First-principles data

Task: estimate the MACE-MPA-0 (machine-learned potential) result for fcc Cr.
Answer: energy relative to bcc 380.6 meV/atom

Task: estimate the vdW-DF3-opt2 result for Xe (space group No. 225).
Answer: energy relative to bcc -9.27 meV/atom

Q: What does HSE03 give for Mo (space group P63/mmc) (remark: doubtful: it includes the strain energy of another functional's geometry)?
A: The energy relative to bcc is 542.4 meV/atom.

Q: What does LDA (VWN) give for Rb (space group No. 139) (remark: doubtful: it includes the strain energy of another functional's geometry)?
A: The energy relative to bcc is 0.060 meV/atom.

Task: estimate the GFN1-xTB (tight binding) result for hexagonal close-packed Pd.
Answer: energy relative to bcc -5.58 meV/atom